LDA (VWN) run on MoGeSi (I4mm) finished: DOS near E_F (about ±0.2 eV) = 0.134 states/eV per atom
PBEsol run on hexagonal cobalt rhodium arsenide (CoRhAs) (P-62m, #189), pressure: 6 GPa finished: DOS near E_F (about ±0.2 eV) = 1.173 states/eV per atom, degree of spin polarisation around E_F = -85.25 %, maximum local spin moment = 1.066 μB